First-principles data

silicon carbide [P63mc], Sc_Si at the (4,1) SF on (0001), charge state -1 in 4H, measured from its bulk cubic site on whichever side of the polar fault is lower in energy, Zhdanov numbers listed towards the Si-terminated face; PBEsol on rescaled r2SCAN geometries (VASP) (remark: not checked against measurements; uncertain by about 0.005 eV from the potential step across the fault); site energy (0.3 Å from the fault's middle towards the cation face, in cubic stacking): 0.184 eV; site energy (2.2 Å from the fault's middle towards the anion face, in cubic stacking): 0.266 eV; site energy (4.7 Å from the fault's middle towards the anion face, in cubic stacking): 0.090 eV